Computed values

According to LAK, an O vacancy in a stack of monoclinic HfO2(010) between Mo(110) electrodes with 5.6 more O per nm² (6.9 Å from the electrode's outer plane at interface 2, in the monoclinic HfO2, at a site bonded to 4 Hf, 9.4×10¹³ per cm²) (remark: one site in one model) has a defect charge state with EF aligned to the electrode Fermi level of 0.00 e and a number of electrons transferred from the defect to the electrode (Bader) of 0.00.